Simulation summary

Q: What does GGA-PBEsol give for polar orthorhombic (Pca21) HfO2 ((011) film at +3% biaxial strain) (remark: not checked against measurements)?
A: The average low-frequency dielectric constant at constant strain is 26.6, the static dielectric constant normal to the film at fixed strain is 25.8, the tr(ε∞)/3 is 5.11, the static relative permittivity εr along the long axis a at constant strain is 22.1, the b-axis static k value at fixed strain is 29.0 and the κ along the polar axis c (static, fixed strain) is 28.6.

Task: estimate the r²SCAN+rVV10//rev-vdW-DF2 result for the reaction [Al(N(CH3)2)3]2(g) + 1/2 [RhCl3]2(g) → RhAl(s) + AlCl3(g) + 6 CH3NCH2(g) + 3 H2(g) (remark: this method missed its lab check, putting depositions too far uphill).
Answer: electronic energy change of the reaction, ΔE 4.55 eV, reaction free energy ΔG(T = 200 °C, pi = 1 bar for each gas) -2.83 eV, reaction free energy ΔG(T = 300 °C, pi = 1 bar for each gas) -4.13 eV and reaction free energy ΔG(T = 400 °C, pi = 1 bar for each gas) -5.43 eV

Task: estimate the PBEsol on r²SCAN geometries result for slip by 1/3[1-100] on the (0001) plane in Zr (space group #194) (remark: not checked against measurements).
Answer: unstable stacking fault energy γ_usf with relaxation only normal to the slip plane 254 mJ/m² and generalized stacking fault energy (GSFE) at the end of the slip path, relaxed only normal to the fault plane 206 mJ/m²

Q: What does RPBE//r²SCAN+rVV10 give for the etch step (*O)3Zr(OH) + HCl(g) → (*O)3ZrCl + H2O(g) (HCl replacing OH; Zr in place of the reacting Si atom) on single-silanol-terminated (101) surface of α-cristobalite SiO2 with a hydroxyl density of 4.9 nm⁻² (1.63 nm² cell) (remark: not checked against measurements; a lower adsorbed state, with the proton already passed, may exist)?
A: The adsorption energy E_ads before reaction (negative = exothermic) is -0.18 eV.

Task: estimate the r²SCAN result for antisite N on the Al sublattice in wurtzite AlN (space group #186) (net spin 0 μB at charge 0 and 1 μB at charge -1, in a metastable form at charge -1) (remark: a lower electronic state was found; such energies were too low in their lab check).
Answer: photon energy of vertical emission on electron capture at charge 0, if radiative 0.40 eV, vertical defect-to-conduction-band transition energy, initial charge -1 3.57 eV, vertical emission energy for radiative hole capture at charge state -1 1.33 eV and vertical optical transition energy for hole ionization at q = 0 4.51 eV

Task: estimate the PBE0-D3(BJ)//ωB97X-D3(BJ) result for gas-phase negative ion formation via e⁻ + MoSF → MoF + S⁻ (remark: not checked against measurements).
Answer: thermodynamic threshold (T = 0 K) 2.42 eV

Task: estimate the PBEsol on r²SCAN geometries result for Mo migration by the vacancy mechanism in W2C (space group P-31m) (on W's site, paired with a vacancy of W) (remark: the same calculation in r2SCAN missed its lab check).
Answer: diffusion activation energy at constant vacancy concentration 2.78 eV

Task: estimate the PBE0-D3(BJ)/SMD//B3LYP-D4 with no outer waters result for the aqueous conversion of [Sb(OH)(H2O)4]²⁺ (distorted square pyramidal, singlet) to [Sb(OH)(H2O)3]²⁺ (seesaw, singlet) (balanced by liquid water) (remark: not checked against measurements).
Answer: Gibbs energy change under standard-state conditions at 25 °C 8.4 kJ/mol